formula	system	theory	remark	Bader charge of the reacting Ti atom at the transition state [e]	Bader charge of the reacting N atom at the transition state [e]	Bader charge of the reacting C atom at the transition state [e]	Bader charge of the reacting H atom at the transition state [e]
bare (100) face of TiN	reaction ZrCp(NMe2)3 → C11H22N3Zr* + H* (by C-H scission, with the H going to the surface's N; ZrCp(NMe2)3 = (cyclopentadienyl)tris(dimethylamido)zirconium), A = 1.16 nm² per cell	r²SCAN+rVV10	crowded by its periodic images	1.87	-1.72	-0.06	0.36